Compound & Space group & Method & Result \\
\hline
cubic perovskite potassium vanadium trifluoride & - & r2SCAN+U shifted to the HSE06 gap & refractive index at long wavelengths 1.50; electronic permittivity 2.26; refractive index at 589 nm 1.52; Abbe number 66; onset of direct absorption at 1 per μm 5.77 eV; calculated onset above band gap 2.08 eV \\
Er3Pd8Sb4 & Fm-3m & r2SCAN & unscreened plasma energy of free electrons 2.53 eV; lowest plasmon 13.44 eV; sunlight absorbed by an opaque piece 46 %; daylight through a 10 nm film 38 %; mean interband ε2 from 800 to 2500 nm 36 \\
Na3LuSi2O7 & #176 & r2SCAN & calculated band gap 4.50 eV \\
Rb2PaCl7 & C2/c & r2SCAN+rVV10 & mean Bader charge (Rb) 0.88 e; mean Bader charge (Pa) 2.69 e; mean Bader charge (Cl) -0.64 e \\
NaPdUS3 & #63 & r2SCAN shifted to the HSE06 gap & refractive index at long wavelengths 3.07; electronic permittivity 9.44; refractive index at 589 nm 2.70; birefringence at long wavelengths 0.836; birefringence at 589 nm 0.768; onset of direct absorption at 1 per μm 1.37 eV \\
Ba2Pt8As & Amm2 & r2SCAN & energy of formation -0.68 eV/atom \\
RhAsO4 & I41md & r2SCAN & hole mass (in the ab plane) 2.5 m_e; hole mass (along c) 3.0 m_e \\
Ba3Be2[B4O9(OH)](BO3) & #8 & r2SCAN & electron density of states mass 0.68 m_e; effective density of conduction states at 300 K 1.4e+19 per cm³; distance to the next conduction band 1.15 eV; hole mass 3.6 m_e; hole density of states mass 3.3 m_e; effective density of valence states at 300 K 1.5e+20 per cm³ \\
Sc5ZrN6 & #12 & r2SCAN & colour CIELAB (L*) 50; colour CIELAB (a*) -5; colour CIELAB (b*) -18; colour CIELAB (C*) 18 \\
Ba2LaGaS5 & #36 & r2SCAN+rVV10 shifted to the HSE06 gap & refractive index at 589 nm (along a) 2.44; refractive index at 589 nm (along b) 2.37; refractive index at 589 nm (along c) 2.37 \\
Ca2ScSbO6 & #12 & r2SCAN & electron mass (normal to the bc plane) 0.61 m_e; electron mass (along b) 0.64 m_e; electron mass (along c) 0.74 m_e \\
vanadyl phosphate & #14 & HSE06 & calculated band gap 3.27 eV \\